Simulation summary

[a mean-field microkinetic model on r2SCAN+rVV10//rev-vdW-DF2 (worse than guessing on published processes)] thermal atomic layer deposition of Mo on Mo(110) from MoF6 and Zn(C2H5)2, with MoF6 dosed first, doses: 10 Pa for 2 s then 100 Pa for 10 s, with 5 s purges (remark: this model missed its lab check; no growth of Mo, with solid C favoured; that may be false, as this functional puts deposition too far uphill): net Mo loading per cycle at T = 100 °C = 0.00 atoms/nm², net Mo loading per cycle at T = 300 °C = 0.00 atoms/nm², net Mo loading per cycle at T = 400 °C = 0.00 atoms/nm²